DFT results

With DD-RSH-CAM, we obtain for Li_C in 4H-SiC (space group P63mc) (2a site, CN = 4 (Si), d_avg = 1.89 Å) a distance between Li and its nearest neighbor C in the 0 charge state of 1.91 angstrom, an off-center displacement of Li (charge state 0) of 1.68 angstrom, a distance between Li and its nearest neighbor C in the -1 charge state of 2.01 angstrom and an off-center displacement of Li (charge state -1) of 1.48 angstrom.